DFT results

Crystal; Space group; System; Functional; Remark; Result
triclinic AgSb2F12; P-1, no. 2; two-dimensional structure, thickness of 2 layers; r2SCAN+D4; -; mean density of states in a window of roughly ±0.2 eV centred on E_F 0.338 states/eV per atom
TaMo7; R-3m; (10-10) surface, 6.4 Å film; HSE06 hybrid DFT; doubtful: it includes the strain energy of another functional's geometry; specific surface energy 3.5 J/m^2
Ag2CdSiS3Te; Cm; (010) surface, 7.9 Å film; DFT (PBEsol); -; calculated minimum vertical band gap 1.685 eV
monoclinic ordered Mg0.125Cd0.25Zn0.625O; Pm, no. 6; neutral cadmium on the zinc site (site 5 of 5), vs. pure elements, 32 atoms/cell; PET-OMat-S+D3(BJ) (machine-learned potential); -; formation energy 1.0 eV